Calculated properties

According to optB88-vdW, a 2D form of La2SeSTe4 (space group Amm2, #38) (1L nanosheet) (remark: doubtful: the differences between the cells may be largely numerical noise or rounding) has a WF of 5.19 eV.
At the HSE level, the RuCoNiAl (100) surface (space group I-4m2, #119) (5.4 Å slab) (remark: doubtful) shows a WF of 4.27 eV.
At the AM05 level, the (100) surface of CaAgCuSi2 (space group I-4m2) (6.2 Å film) shows a WF of 3.79 eV.
At the r2SCAN+D3(BJ) level, the SrGa2Al (010) surface (space group Pnma, #62) (10.4 Å slab) shows a WF of 3.67 eV.
At the r²SCAN level, the (11-20) surface of Fe3CoNi3 (space group R3m) (6.2 Å film) shows a WF of 4.07 eV.
At the r2SCAN+D3(BJ) level, a sheet of VSnS4 (space group Pmn21) (2 layers) (remark: doubtful: the cells may differ in a second way, such as a distortion that only some of them made, so their differences needn't come from the stated change) shows a WF of 6.38 eV.
At the HSE level, the VIrGa (10-10) surface (space group P-62m, #189) (6.2 Å slab) shows a WF of 4.51 eV.
At the r²SCAN level, the Co2PtNi2Al5 (110) surface (space group P4/mmm, #123) (6.0 Å slab) shows a WF of 4.92 eV.
At the HSE level, a 2D form of ScGeSe3 (space group Cmc2_1, #36) (1L nanosheet) (remark: doubtful) shows a WF of 5.73 eV.
According to r²SCAN, the TaPt (110) surface (space group Cmcm, #63) (10.8 Å slab) has a WF of 4.26 eV.
According to r2SCAN+SOC, the YPtGa4 (110) surface (space group Cmcm, #63) (12.2 Å slab) has a WF of 3.81 eV.
At the PBEsol+SOC level, the TiW2Mn (110) surface (space group F-43m, #216) (6.5 Å slab) shows a WF of 4.76 eV.